First-principles data

According to r2SCAN shifted to the HSE06 gap, Bi2ZnO5 (Pbca) has a computed onset above band gap of 0.43 eV, an onset of direct absorption at 10 per μm of 2.53 eV, a direct absorption at 589 nm of 2.0 per μm and an efficiency of an ideal solar cell 0.5 μm thick by direct absorption of 19.8 %. At the r2SCAN shifted to the HSE06 gap level, Ni4Ti3As4 (I-42m) shows a computed onset above band gap of 0.35 eV, an onset of direct absorption at 10 per μm of 1.77 eV, a direct absorption at 589 nm of 44 per μm and an efficiency of an ideal solar cell 0.5 μm thick by direct absorption of 23.8 %. At the r2SCAN+rVV10 shifted to the HSE06 gap level, BaNaSbSe3 (P21/c) shows a computed onset above band gap of 0.07 eV, an onset of direct absorption at 10 per μm of 2.81 eV, a direct absorption at 589 nm of 0.00 per μm and an efficiency of an ideal solar cell 0.5 μm thick by direct absorption of 16.6 %. According to r2SCAN+rVV10 shifted to the HSE06 gap, vanadium(IV) selenide (VSe2) (R3m) has a computed onset above band gap of 0.22 eV, an onset of direct absorption at 10 per μm of 1.56 eV, a direct absorption at 589 nm of 36 per μm and an efficiency of an ideal solar cell 0.5 μm thick by direct absorption of 18.9 %. According to r2SCAN+rVV10 shifted to the HSE06 gap, BiBa2SbS5 (Cmc21) has a computed onset above band gap of 1.08 eV, an onset of direct absorption at 10 per μm of 2.10 eV, a direct absorption at 589 nm of 10 per μm and an efficiency of an ideal solar cell 0.5 μm thick by direct absorption of 7.1 %. According to r2SCAN+rVV10 shifted to the HSE06 gap, UGa2PbCl8 (P2/m) has a computed onset above band gap of 0.41 eV, an onset of direct absorption at 10 per μm of 4.86 eV, a direct absorption at 589 nm of 0.00 per μm and an efficiency of an ideal solar cell 0.5 μm thick by direct absorption of 5.4 %. At the r2SCAN+U shifted to the HSE06 gap level, Co2Fe3W(PO4)6 (R3) shows a computed onset above band gap of 0.21 eV, an onset of direct absorption at 10 per μm of 3.33 eV, a direct absorption at 589 nm of 0.70 per μm and an efficiency of an ideal solar cell 0.5 μm thick by direct absorption of 9.3 %. According to r2SCAN+rVV10 shifted to the HSE06 gap, Tl6I5Br (C2/m) has a computed onset above band gap of 0.09 eV, an onset of direct absorption at 10 per μm of 3.48 eV, a direct absorption at 589 nm of 0.00 per μm and an efficiency of an ideal solar cell 0.5 μm thick by direct absorption of 8.7 %.